Calculated properties

With r²SCAN with HSE06 band edges, we obtain for a Nb substitutional on Ti (Nb$_{Ti}$) in tetragonal strontium titanate (SrTiO$_3$) (P4mm) (remark: By its imaginary polar vibration the perfect crystal would distort at 0 K, and these numbers are for the undistorted form) a transition level above valence band (+1/0) of 3.36 eV and a transition level below conduction band (+1/0) of 0.00 eV.